Calculated properties

According to DFT (r2SCAN), LaNi2Cu9 intermetallic (I4_1/amd) has a formation energy of -0.06 eV per atom.